DFT results

* TlBiF6 [R-3]: r2SCAN meta-GGA heat of formation -2.1 eV per atom
* trigonal LiLuMg2Si2 [P-3m1, #164]: r2SCAN meta-GGA heat of formation -0.4 eV per atom
* tetragonal MgCdSn2P4 [I-42m, #121]: r2SCAN meta-GGA heat of formation -0.3 eV per atom
* MnP-type vanadium arsenide [Pnma, #62]: DFT (PBEsol) heat of formation -0.6 eV per atom
* tetragonal Ge3As4 [I-42m, #121]: optB86b-vdW heat of formation 0.0 eV per atom
* hexagonal LaRh3Al2 [P6/mmm, #191]: DFT (PBEsol) heat of formation -0.9 eV per atom
* orthorhombic zinc silicon arsenide [Pna2_1, #33]: HSE06 hybrid DFT heat of formation -0.3 eV per atom [experimental value: ZnSiAs2 (I-42d): formation enthalpy = -92.9 kJ/mol]
* orthorhombic BaMgH4 [Cmcm, #63]: r2SCAN meta-GGA heat of formation -0.5 eV per atom
* monoclinic La3Ni4Ga2 [C2/m, #12]: r2SCAN meta-GGA heat of formation -0.5 eV per atom
* triclinic HgZnAsO4 [P-1, #2]: r2SCAN+rVV10 heat of formation -1.3 eV per atom
* ThAsSe [P4/nmm]: r2SCAN meta-GGA heat of formation -1.6 eV per atom
* ZnAl2SiP4 [P-42m]: r2SCAN+rVV10 heat of formation -0.5 eV per atom